DFT results

With r²SCAN, we obtain for A-type Pm2O3 a wavenumber of the highest-lying longitudinal polar phonon of 599 1/cm. With r²SCAN, we obtain for CdBeS2 (space group Pmc21) a square of the largest thickness-shear coupling factor k of 1.3 %, a highest e_31,f under substrate clamping of 0.30 C m⁻² and an energy-harvesting figure of merit FOM_max of 1.2 GPa. Calculations on gray As (space group R-3m) with HSE06 with spin–orbit coupling yield an intrinsic Seebeck coefficient at 300 K with DOS scattering of 5 μV/K, an intrinsic Seebeck coefficient at 600 K with DOS scattering of 9 μV/K and an intrinsic Seebeck coefficient at 900 K with DOS scattering of 13 μV/K. With HSE06 with spin–orbit coupling, we obtain for hole carriers in Li2Nb4O11 (space group C2/m) (remark: The holes are so heavy that they may hop rather than move in bands, which the calculation assumes) a S (900 K, doping 1e+18 cm⁻³) of 802 μV/K, a S (900 K, doping 1e+19 cm⁻³) of 604 μV/K, a S (900 K, doping 1e+20 cm⁻³) of 405 μV/K and a S (900 K, doping 1e+21 cm⁻³) of 206 μV/K. With r²SCAN+U, we obtain for MgMnTeO6 (space group P312) (at 300 K) a median group velocity of heat-carrying phonons along the direction of highest thermal conductivity of 3.1 km/s and a median heat-carrier lifetime in the most thermally conductive direction of 11 ps. With HSE06 with spin–orbit coupling, we obtain for electrons in LiIn(IO3)4 (space group P-1) a S (900 K, doping 1e+18 cm⁻³) of -706 μV/K, a S (900 K, doping 1e+19 cm⁻³) of -508 μV/K, a S (900 K, doping 1e+20 cm⁻³) of -312 μV/K and a S (900 K, doping 1e+21 cm⁻³) of -128 μV/K. With r²SCAN, we obtain for alpha-AgSbS2 (space group C2/c) a heat of formation of -0.26 eV/atom. Experimentally, AgSbS2 (phase not stated) has a formation enthalpy of -103 kJ/mol, or -0.267 eV/atom (298 K, EMF). Calculations on electrons in Sr2Ca2As2O (space group I4/mmm) with HSE06 with spin–orbit coupling yield a peak thermoelectric power factor per relaxation time at 300 K of 2.8 ×10¹⁰ W/(m K² s), a peak thermoelectric power factor per relaxation time at 600 K of 7.3 ×10¹⁰ W/(m K² s) and a peak thermoelectric power factor per relaxation time at 900 K of 13 ×10¹⁰ W/(m K² s). Calculations on hole carriers in C3H9Li2NO7S (space group P-1) with HSE06 with spin–orbit coupling (remark: The holes are so heavy that they may hop rather than move in bands, which the calculation assumes) yield a S (300 K, doping 1e+18 cm⁻³) of 772 μV/K, a S (300 K, doping 1e+19 cm⁻³) of 573 μV/K, a S (300 K, doping 1e+20 cm⁻³) of 375 μV/K and a S (300 K, doping 1e+21 cm⁻³) of 178 μV/K. Calculations on c-In2O3 with r²SCAN yield a heat capacity per unit mass at 300 K of 0.362 kJ/(kg K). Calculations on Hg3CdTe4 (space group Pmn2_1) with r²SCAN+rVV10 yield a calculated band-gap energy of 0.00 eV. With r²SCAN, we obtain for olivine-type Mg2GeS4 an average on-site force constant of Mg of 79 N/m, an average on-site force constant of Ge of 275 N/m and an average on-site force constant of S of 138 N/m. With r²SCAN, we obtain for Y2CF2 (space group P-3m1) (at 300 K) a lattice heat conductivity of 7.6 W/(m K), an isotopically pure lattice thermal conductivity of 7.6 W/(m K), a phonon thermal conductivity κ_ph in grains of size 100 nm of 5.5 W/(m K), a lattice thermal diffusivity (D_lat) of 3.2 mm²/s, an isochoric heat capacity per unit volume of 2.41 MJ/(m³ K) and an anharmonic phonon linewidth as a percentage of phonon frequency (weighted by heat capacity) of 2.2. Calculations on Cs2AgTaS4 (space group Fddd) with r²SCAN+rVV10 yield an energy above the ground-state hull of 0.0 meV per atom, a cohesive energy of 4.43 eV/atom, a calculated density of 4.46 g/cm³ and a DFT+SOC formation energy of -1.253 eV/atom. Calculations on the oxygen 1s core state in MgVO3 (space group Cmcm) with r²SCAN+U yield a core-electron binding energy (CEBE) measured from the VB top of 529.86 eV. Calculations on HgZn2Te3 (space group Cc) with r²SCAN and r²SCAN+rVV10 (remark: signs depend on the cell's orientation) yield a Pockels coefficient r33 of -9.23 pm/V, a Pockels coefficient r21 of -6.20 pm/V, a Pockels coefficient r62 of -5.78 pm/V, a Pockels coefficient r11 of 5.55 pm/V, a Pockels coefficient r23 of 4.66 pm/V and a Pockels coefficient r51 of 4.24 pm/V. With r²SCAN, we obtain for Sc3AlO6 (space group R-3) (at 600 K) a third- to second-order force ratio F_3/F_2 in percent at classical thermal displacements of 18, a percentage share of four-phonon interactions in the scattering of heat-conducting phonons of 5 and a percentage contribution of tunneling to thermal conductivity of 14. Calculations on hole carriers in MgSnF4 (space group P-1) with r²SCAN with spin–orbit coupling yield a S (300 K, doping 1e+18 cm⁻³) of 618 μV/K, a S (300 K, doping 1e+19 cm⁻³) of 420 μV/K, a S (300 K, doping 1e+20 cm⁻³) of 227 μV/K and a S (300 K, doping 1e+21 cm⁻³) of 65 μV/K. With r²SCAN+rVV10, we obtain for Sr3MnAs3 (space group Pnma) (at 600 K) a median heat-carrier speed in the least thermally conductive direction of 1.2 km/s and a τ_median of heat carriers along the axis of smallest κ of 3.7 ps. With r²SCAN+rVV10, we obtain for BaCaMgAs2 (space group Cmc21) a mean atomic volume of 27.9 A^3/atom. With HSE06 with spin–orbit coupling, we obtain for electrons in Ca2GeS4 (space group Pnma) a S (600 K, doping 1e+18 cm⁻³) of -652 μV/K, a S (600 K, doping 1e+19 cm⁻³) of -454 μV/K, a S (600 K, doping 1e+20 cm⁻³) of -258 μV/K and a S (600 K, doping 1e+21 cm⁻³) of -83 μV/K. Calculations on Sr2CaWO6 (space group Fm-3m) with HSE06 yield an ion-clamped dielectric constant of 3.80, an index of refraction (n) of 1.95, a birefringence of 0.000, a reflectance R (hν < E_g) of 0.104 and an optical polarizability of 16.3 Å³ per formula unit. Calculations on mobile electrons in La4N2Se3 (space group C2/c) with HSE06 with spin–orbit coupling yield a S (600 K, doping 1e+18 cm⁻³) of -628 μV/K, a S (600 K, doping 1e+19 cm⁻³) of -430 μV/K, a S (600 K, doping 1e+20 cm⁻³) of -233 μV/K and a S (600 K, doping 1e+21 cm⁻³) of -54 μV/K. Calculations on Ba7Ti2Ta4O21 (space group R-3m) with r²SCAN yield a most intense Raman peak of 734 1/cm, a percentage contribution of the strongest mode to the total integrated Raman intensity of 40, an absolute Raman scattering efficiency of the strongest line of 600 ×10⁻⁹ per cm per sr, a total Raman scattering efficiency S of 1500 ×10⁻⁹ per cm per sr and a ⟨ε_∞⟩ of 4.57.